Simulation summary

The initial uptake of methylsilane with no inhibitor on bare Si0.5Ge0.5(100), with buckled dimers (p(2×2)) versus amorphous SiO2 with 4.1 OH per nm² (precursor supplied at 10 Pa) was studied in transition-state theory on rev-vdW-DF2//r2SCAN+rVV10 (no better than guessing on published processes) (remark: this method missed its lab check on sticking probabilities; first steps on ideal surfaces, not a film's selectivity; one patch of a glass that a learned potential made; the limits are for a further step that takes 1 s or no time; the slab has a lower form; this approach missed its lab check on selectivity), where its lower limit of log10 of the uptake rate on bare SiGe over that on SiO2 (400 °C) equals 6.9, its lower limit of log10 of the uptake rate on bare SiGe over that on SiO2 (500 °C) equals 4.5, its lower limit of log10 of the uptake rate on bare SiGe over that on SiO2 (600 °C) equals 2.6, its upper limit of log10 of the uptake rate on bare SiGe over that on SiO2 (400 °C) equals 8.2, its upper limit of log10 of the uptake rate on bare SiGe over that on SiO2 (500 °C) equals 7.3 and its upper limit of log10 of the uptake rate on bare SiGe over that on SiO2 (600 °C) equals 6.6.